Task: estimate the ωB97X-D3(BJ) result for the reaction of IrCl(CO)$_{3}$ with Si$_{2}$Cl$_{6}$ to form Ir(SiCl$_{3}$)(CO)$_{3}$ and SiCl$_{4}$ in the gas phase.
Answer: reaction entropy change ΔS at 298 K and a pressure of 1 bar -8.0 J/(mol K) and zero-point vibrational energy contribution to the heat of reaction -0.3 kJ/mol

Q: What does ωB97X-D3(BJ) give for the gas-phase protolysis Ta((CH3)3CN)(N(CH3)2)3 + CH3CH(CH3)OH → Ta(CH3CH(CH3)O)((CH3)3CN)(N(CH3)2)2 + HN(CH3)2?
A: The reaction entropy change ΔS at 298 K and a pressure of 1 bar is 1.7 J/(mol K) and the zero-point vibrational energy contribution to the heat of reaction is 2.0 kJ/mol.